Calculated properties

clean Rh(111) surface, surface Rh atom (bonded to 9 Rh, and to P of the adsorbate; 0.1 Å above the adsorbate-free surface's top heavy atom) beside reacted PH3 (split into HP (on Rh) and 2 × H (on Rh)), adsorbed at an areal density of 1.01/nm²
functional: PBEsol ΔSCF on r2SCAN+rVV10 geometries
remark: its lab check passed, but had no case like this; other products may be lower
BE(Rh 3d5/2) relative to the Fermi edge with single-line experimental calibration: 307.07 eV
rhodium 3d5/2 core-electron binding energy shift (ΔCEBE) from the same level in the substrate: -0.15 eV